Computed values

Calculations on the (001) surface plane of tetragonal germanium dioxide (11.6 Å film) with HSE06@PBE yield an ionization potential of 8.32 eV.